{"formula": "WPt12", "sg": "Im-3, #204", "xc": "DFT-HSE06", "calculated band gap [eV]": 0.00}
{"formula": "Nb5Mo4Cu(101) surface", "sg": "P4/mmm, #123", "case": "film 9.4 angstroms in thickness", "xc": "DFT-HSE06", "calculated band gap [eV]": 0.00}
{"formula": "Mg3La4Y(110) surface", "sg": "P4/mmm, #123", "case": "film 8.2 angstroms in thickness", "xc": "HSEsol", "calculated band gap [eV]": 0.00}
{"formula": "Ag2CdSiS3Te", "sg": "Cm, #8", "xc": "DFT-HSE06", "calculated band gap [eV]": 1.54}
{"formula": "PbCd3Se2S2", "sg": "Cm, #8", "xc": "DD-r2SCANH", "calculated band gap [eV]": 2.48}
{"formula": "Ta5Nb4Pt", "case": "(110) film, film thickness ~9 Å, {110}-oriented with respect to the parent cubic axes", "xc": "DFT-HSE06", "calculated band gap [eV]": 0.00}
{"formula": "Sr2Ni3(10-10) surface", "sg": "P-3m1, #164", "case": "film 10.5 angstroms in thickness", "xc": "DFT-PBEsol", "calculated band gap [eV]": 0.00}
{"formula": "ordered Ti0.5Zr0.5S2", "sg": "C2/c, #15", "xc": "HSE06+D3", "calculated band gap [eV]": 1.22}